Computed values

* WScMnO6 in P42nm: r2SCAN+U conduction-band effective mass 42.00 m_e
* Dy-211 (CuDy2BaO5): DFT-r2SCAN conduction-band effective mass 14.00 m_e
* TiRaF6 in R-3m: DFT-r2SCAN conduction-band effective mass 15.00 m_e
* Pb4VO5(BO3) in P21/c: DFT-r2SCAN conduction-band effective mass 5.00 m_e
* Au4RbCsP2 in I-4m2: r2SCAN+rVV10 conduction-band effective mass 0.26 m_e
* rock salt nickelous oxide: r2SCAN+U conduction-band effective mass 1.20 m_e
* Na2O in Fm-3m: DFT-r2SCAN conduction-band effective mass 0.38 m_e
* GaCoO3 in R-3: r2SCAN+U conduction-band effective mass 2.00 m_e
* Mg3Ag2F8 in C2/m: DFT-r2SCAN conduction-band effective mass 0.60 m_e
* Sr2CrSbO6 in Fm-3m: r2SCAN+U conduction-band effective mass 0.59 m_e
* C9H10N4O2 in P-1: r2SCAN+rVV10 conduction-band effective mass 3.40 m_e
* chromic arsenate (CrAsO4) in Cmmm: r2SCAN+U conduction-band effective mass 0.69 m_e
* olivine-type SnMg2Se4: r2SCAN+rVV10 conduction-band effective mass 0.51 m_e
* PbCl2-type ThS2 in Pnma: DFT-r2SCAN conduction-band effective mass 0.80 m_e
* Sr2ZnAsP in P21/m: r2SCAN+rVV10 conduction-band effective mass 0.66 m_e
* Sr5As2OSe in Cmc21: r2SCAN+rVV10 conduction-band effective mass 0.30 m_e
* Rb2HgPaCl6 in R3: r2SCAN+rVV10 conduction-band effective mass 31.00 m_e
* Au2CeRb2Se4 in C2/m: r2SCAN+rVV10 conduction-band effective mass 19.00 m_e
* copper trifluoride (CuF3) in P6322: DFT-r2SCAN conduction-band effective mass 4.00 m_e
* BiMoO4Br in C2/m: DFT-r2SCAN conduction-band effective mass 1.60 m_e
* CaLaGa3S7 in P21: DFT-r2SCAN conduction-band effective mass 0.81 m_e
* AlGdCO in R-3m: DFT-r2SCAN conduction-band effective mass 0.36 m_e
* C18H20N8O2Pd in P-1: r2SCAN+rVV10 conduction-band effective mass 5.60 m_e
* AuSiP in R3m: DFT-r2SCAN conduction-band effective mass 0.16 m_e
* AgMnIO6 in P312: DFT-r2SCAN conduction-band effective mass 0.90 m_e
* SnScAgSeS2 in Cmcm: DFT-r2SCAN conduction-band effective mass 0.52 m_e
* AcTlSeS in R3m: r2SCAN+rVV10 conduction-band effective mass 0.88 m_e
* TlLu(CO3)2 in C2/c: DFT-r2SCAN conduction-band effective mass 1.20 m_e
* Rb2SnI6O18 in R-3: DFT-r2SCAN conduction-band effective mass 1.10 m_e
* Cu4O9As2 in Pnma: DFT-r2SCAN conduction-band effective mass 8.80 m_e
* Y3CoO6 in Cmc21: r2SCAN+U conduction-band effective mass 47.00 m_e
* BiGdO2S in P3m1: DFT-r2SCAN conduction-band effective mass 0.68 m_e